Computed values

SnGeSe3 (space group P21/c), sheet, 2 layers by HSE → electron affinity (EA) 3.89 eV
K₂SCl₆ (space group C2/m), (1 1 0) surface plane, film 11.1 angstroms in thickness by PBEsol+D3 → electron affinity (EA) 4.25 eV
Sr4CaO5 (space group I4/m), (001) surface, 10.1 Å film by SCAN+rVV10 → electron affinity (EA) 0.95 eV
Al₅P₂AsSb₂ (space group Imm2), (1 0 0) surface plane, film 6.1 angstroms in thickness by TASK → electron affinity (EA) 4.74 eV
Bi₂Sb₄S₄Te₅ (space group Cm), ultrathin sheet, 2-layer by vdW-DF-cx → electron affinity (EA) 4.80 eV
TaMoSe₃Te (space group Cm), ultrathin sheet, number of layers: 1 by rVV10 → electron affinity (EA) 5.12 eV
Ga₂V₂O₇ (space group C2/m), (1 1 0) surface plane, film 14.6 angstroms in thickness by r²SCAN+rVV10 → electron affinity (EA) 4.62 eV
K₂Pb₂AsSb (space group P3m1), (112̄0) surface plane, film 6.6 angstroms in thickness by HISS → electron affinity (EA) 2.98 eV
SrPS₄ (space group P1̄), (1 1 0) surface plane, film 10.8 angstroms in thickness by HSE12 → electron affinity (EA) 3.12 eV
Sn₃Se₂S₄, ultrathin sheet by TPSS → electron affinity (EA) 5.18 eV
PtTe (space group P4₂/mmc), (1 0 1) surface plane, film 13.6 angstroms in thickness by HISS+SOC → electron affinity (EA) 4.59 eV
Ag₂CdSiS₃Se (space group Cm), (0 1 0) surface plane, film 15.7 angstroms in thickness by HISS+SOC → electron affinity (EA) 4.17 eV
InGa₄P₄As (space group R3m), (112̄0) surface plane, film 3.9 angstroms in thickness by GGA-PBEsol → electron affinity (EA) 3.76 eV
Ag₂B₂SSe₃ (space group C2), (1 0 0) surface plane, film 4.5 angstroms in thickness by vdW-DF-cx → electron affinity (EA) 4.25 eV
Cu₂SiSe₃ (space group Cmc2₁), (1 0 0) surface plane, film 17.2 angstroms in thickness by vdW-DF3-opt1 → electron affinity (EA) 4.12 eV
Na₂CdSTe (space group P3m1), (112̄0) surface plane, film 4.6 angstroms in thickness by r²SCAN → electron affinity (EA) 2.16 eV
InB₂P₂As (space group P3m1), (112̄0) surface plane, film 3.5 angstroms in thickness by HISS (remark: doubtful: this k-mesh is coarse for a metal) → electron affinity (EA) 4.01 eV
Sn₃ZnO₄ (space group Amm2), ultrathin sheet, number of layers: 1 by r²SCAN+D3(BJ) (remark: doubtful) → electron affinity (EA) 2.19 eV
HPbOI, sheet by r²SCAN → electron affinity (EA) 2.92 eV
In₂AlN₂As (space group Imm2), (1 0 0) surface plane, film 7.3 angstroms in thickness by HSE → electron affinity (EA) 4.15 eV
strontium hexafluorotitanate, (110)-oriented film, approximately 9 Å thick, indexed in the unit cell of the ordered structure by HSE → electron affinity (EA) 4.29 eV
Al₃As₂Sb (space group P6₃mc), (101̄0) surface plane, film 3.6 angstroms in thickness by r²SCAN → electron affinity (EA) 3.12 eV
wurtzite boron phosphide, (101̄0) surface plane, film 13.8 angstroms in thickness by GGA-PBEsol → electron affinity (EA) 4.54 eV
InSbSSe₂ (space group P3m1), ultrathin sheet, 2-layer by rVV10 (remark: doubtful) → electron affinity (EA) 4.71 eV